Q: What does r²SCAN give for Sr₂Pd₃AgSn₄ (space group P4̄m2)?
A: The calculated bandgap energy is 0.00 eV.

Q: What does HSE give for Cs₂OsF₆ (space group I4/mmm)?
A: The calculated bandgap energy is 2.35 eV.

Task: estimate the r2SCAN+U result for TiOF (space group P2/m).
Answer: calculated bandgap energy 0.40 eV

Q: What does HSE give for YbAgO₂ (space group R3̄m)?
A: The calculated bandgap energy is 3.63 eV.

Task: estimate the HSE result for KCe2Br7 (space group Cmmm).
Answer: calculated bandgap energy 4.23 eV

Task: estimate the r²SCAN result for CrNi₁₂Ga₃ (space group P4/mmm).
Answer: calculated bandgap energy 0.00 eV

Task: estimate the r²SCAN result for Sr₂Pt₆SiAs (space group R3̄m).
Answer: calculated bandgap energy 0.00 eV

Task: estimate the HSE result for SrSn2Se3 (space group P-3m1).
Answer: calculated bandgap energy 0.79 eV

Q: What does HSE give for Sr₃Ta₂O₂N₄ (space group I4/mmm)?
A: The calculated bandgap energy is 0.20 eV.

Q: What does HSE give for Sr(OH)I·4H₂O (space group P1̄)?
A: The calculated bandgap energy is 4.61 eV.

Q: What does HSE give for Tl₃CePu₂S₆ (space group C2/m)?
A: The calculated bandgap energy is 2.33 eV.

Task: estimate the r²SCAN result for Pb(IO₃)₂ (space group P2₁/c).
Answer: calculated bandgap energy 3.72 eV

Task: estimate the r2SCAN+rVV10 result for Sr₂SnBi₂ (space group P4/mbm).
Answer: calculated bandgap energy 0.00 eV

Task: estimate the HSE result for W2MoSe2S4 (space group P-6m2).
Answer: calculated bandgap energy 1.48 eV

Task: estimate the HSE result for Cs₂MnGeBr₆ (space group Fm3̄m).
Answer: calculated bandgap energy 2.78 eV

Q: What does HSE give for In₂CrPuO₈ (space group Cmmm)?
A: The calculated bandgap energy is 1.71 eV.